Simulation summary

HoPdAs [Pnma], (210) surface / r2SCAN / E$_{surf}$: 0.96 J/m2